Computed values

In₆SbAs₂P₃ [#157], Fe-on-In substitution (Fe_{In}) (next to 2 As, 1 P and 1 Sb), 1/18 substitution / r2SCAN / ΔE_sub: 1.3 eV
SnGeSi₃ [#8], Bi-on-Sn substitution (Bi_{Sn}) (next to 4 Si), 1/6 substitution / PBEsol / ΔE_sub: 1.1 eV